Simulation summary

formula	space group	system	lab value	theory	remark	calculated bandgap [eV]
Au₅Ag	P6̄2m	-	-	SCAN+rVV10	-	0.00
ordered Sn₀.₂Si₀.₂Ge₀.₆	C2/m	-	-	SCAN	doubtful: the gap is so narrow that the bands may be crossed or inverted	0.12
GaAl₂BP₄	R3m	-	-	r²SCAN+SOC	-	1.25
NbRhNi	P6₃/mmc	-	-	r2SCAN meta-GGA	-	0.00
Fe₇Pd	R3̄m	-	-	AM05	-	0.00
Hf₄AgN₂S	P6̄m2	-	-	HISS	-	0.00
Ru2Rh	R32	-	-	r²SCAN+D3(BJ)+SOC	-	0.00
Ca₂La₂Ir	P4/mmm	-	-	r²SCAN+SOC	-	0.00
CsAuPbTe₂	Cmme	-	-	HSE06 hybrid DFT	-	1.00
HfNi₂P₂	I4/mmm	-	-	WC	-	0.00
HfPd₂Pt	P4/mmm	-	-	r2SCAN meta-GGA	-	0.00
SrSb	P63/mmc	on the lattice of CaSb	-	TM	-	0.00
zincblende zinc monoselenide	F4̄3m	+3% uniaxial strain along [001], other dimensions held	unstrained ZnSe (F-43m): band gap 2.8 eV (0 K)	PBE0-1/3	-	3.50
Cd₅ZnSSe₅	R3	-1% biaxial strain in the (0001) plane	-	DFT (PBEsol)	-	0.70
In₄NAs₂Bi	P3m1	-	-	HSE06 hybrid DFT	-	0.00
AlBAs₂	P4̄m2	+0.75% biaxial strain in the (001) plane	-	MGGAC	-	1.30